Calculated properties

According to MACE-MPA-0 (machine-learned potential), half-Heusler NbIrSn (+0.8% biaxial strain parallel to (001)) has a total energy per atom referenced to zero strain of 1.743 meV atom⁻¹ and a half-trace of the in-plane stress tensor (compression negative) of 1.705 GPa.